Simulation summary

compound  space group  system  functional  remark  result
CuAu-ordered Ga0.5Al0.5N  -  +4.5% shear strain between [110] and [001]  SevenNet-0 (machine-learned potential)  -  strain energy 10.04 meV atom⁻¹; stress in shear 6.407 GPa
ScCrGa2  P4/mmm  -  MACE-MPA-0 (machine-learned potential)  not the ground state  V/N 16.6 Å³ per atom